Simulation summary

- AgO (space group P42/mmc): SevenNet-l3i5 (machine-learned potential) single-crystal elastic constant C44 7.11 GPa, νH 0.458, polycrystalline longitudinal sound velocity 4.203 km s⁻¹, transverse elastic wave velocity in the polycrystal 1.166 km s⁻¹, elastic Debye temperature θD 159.8 K
- AlYSc2N4 (space group C2/m, #12): PBE orientationally averaged effective hole mass (harmonic average) 0.400 m₀
- FePtPdNi (space group Pmmm), +1.5% biaxial strain in the (010) plane: PET-OMat-S (machine-learned potential) strain energy 4.028 meV/atom, mean in-plane stress σ∥ (positive = tensile) 3.079 GPa
- Mn2LiGe3 (space group I41/amd, #141): PBE atomic volume 14 Å^3/atom
- SrNbAsS6 (space group P312): SevenNet-0 (machine-learned potential) bulk modulus 41 GPa
- AgAu2Co (space group C2/m, #12), uniaxial [100] strain of +1.6%: PBEsol unit cell dimension a 9.274 Å, length of lattice vector b 2.766 Å, c-axis lattice parameter 4.946 Å, calculated density 14.99 g/cm³, mean distance to the closest neighbouring atom 2.700 Å, minimum first-shell coordination distance d_min of Co 2.679 Å
- K2Ge2CS (space group P3m1, #156): PBEsol DOS within ~0.2 eV of EF 0.717 states/eV per atom
- Y5Si3B (space group P63/mcm): PBE formation energy per atom -0.6 eV atom⁻¹
- β-indium monoselenide (space group P63/mmc, #194), ε_biax = +1.5% in the (0001) plane, all other strains zero: PBE+D3(BJ) mean distance to the closest neighbouring atom 2.674 Å, minimum first-shell coordination distance d_min of Se 2.674 Å, longest Se bond length in the first coordination shell 2.674 Å
- Zr3SrBa2O9 (space group P-3m1, #164): rigid-ion Morse (force field) lowest zone-center optical phonon frequency (negative if imaginary) 81.12 cm-1
- copper(I) aluminate (space group P4/mmm, #123): LDA (remark: doubtful) DOS within ~0.2 eV of EF 0.255 states/eV per atom
- PbMn6Ge (space group P-6m2, #187): SevenNet-0 (machine-learned potential) atomic volume 14 Å^3/atom
- In2SeS, 2D form: PBE+D3(BJ) in-plane ⟨Y2D⟩ 50.31 N/m
- MnFeTiO5 (space group Cm): HSE06 calculated band-gap energy 2.1 eV
- NiPtCo2 (space group Cmmm, #65): PBE calculated density 12.53 g/cm³, mean distance to the closest neighbouring atom 2.560 Å, unit cell dimension a 5.119 Å, length of lattice vector b 7.354 Å, c-axis lattice parameter 2.618 Å, mean bond length between the Co site and its 12 nearest neighbours 2.592 Å
- silicon dicarbide (space group P-3m1, #164): PBEsol lowest zone-center optical phonon frequency (negative if imaginary) 192.2 cm-1
- cadmium metasilicate (space group R32, #155), fixed ZnSiO3 cell: WC conduction-band effective mass 0.34 m₀
- V2WHfO8 (space group Cmm2, #35): PBEsol total magnetic moment per atom 0.3 Bohr magnetons per atom
- FeNiRbF6 (space group C2/c, #15): PBE+U formation energy per atom -2.7 eV atom⁻¹
- Mg4SnGeSi2N8 (space group P1), +2% uniaxial strain along [001], other dimensions held: PBEsol calculated lowest direct band-gap energy E_dir 2.719 eV
- Zn6TiSrGe3 (space group P-6, #174): PBEsol atomic volume 17 Å^3/atom
- aluminum arsenide (space group Pa-3, #205): r²SCAN+D3(BJ) calculated band-gap energy 0.8 eV [experimental value: AlAs (zinc blende, F-43m): band gap 2.2 eV (300 K)]
- SrLi4Se2Br2 (space group P4/mmm, #123), uniaxial [110] strain of -1.5%: PBE atomic volume 26 Å^3/atom
- Zr2CN (space group P4/mmm, #123): LDA lowest zone-center optical phonon frequency (negative if imaginary) 219.2 cm-1